Formula  Symmetry  Method  Result
Pu3TlBr8  R-3m, rhombohedral  r²SCAN+U  electrons per atom (filled shells, Br 4p) 5.3; band centre from the Fermi level (filled shells, Br 4p) -4.62 eV
TiVCoAl  F-43m  r²SCAN shifted to the HSE06 gap  refractive index at long wavelengths 4.91; electronic permittivity 24.1; refractive index at 589 nm 6.81; onset of direct absorption at 1 per μm 1.09 eV; theoretical onset above band gap 0.41 eV; onset of direct absorption at 10 per μm 1.56 eV
C18H15N3O  P2_1, monoclinic  r²SCAN+rVV10  mean electron effective mass 6.30 m_e
Cs2CoP4O12  P21/c  r²SCAN+U  electrons per atom (filled shells, Cs 5p) 6.0; band centre from the valence band top (filled shells, Cs 5p) -6.70 eV; electrons per atom (filled shells, Co 3d) 7.2; band centre from the valence band top (filled shells, Co 3d) -2.05 eV; electrons per atom (filled shells, P 3p) 1.1; band centre from the valence band top (filled shells, P 3p) -6.37 eV
FrLiSO3·2H2O  Cm, monoclinic  r²SCAN  volume 13.0 Å³/atom
C10H9Cl2NO3  P-1, triclinic  r²SCAN+rVV10 shifted to the HSE06 gap  refractive index at long wavelengths 1.80; electronic permittivity 3.23; refractive index at 589 nm 1.86; birefringence at long wavelengths 0.325; birefringence at 589 nm 0.371; Abbe number 14
C12H13NO  P2_1, monoclinic  r²SCAN+rVV10  gap slope with pressure -138 meV/GPa; theoretical gap slope with log volume 1.68 eV; theoretical least direct gap slope with log volume 1.68 eV; hydrostatic bulk modulus 12.2 GPa
YCsSeS  P-3m1, trigonal  r²SCAN+rVV10  field gradient Vzz (Cs) -16.8 ×10²¹ V/m²; field gradient's asymmetry (Cs) 0.00; quadrupole coupling size (Cs) 1.39 MHz; highest NQR line (Cs) 0.298 MHz; field gradient Vzz (Se) 0.66 ×10²¹ V/m²; field gradient's asymmetry (Se) 0.00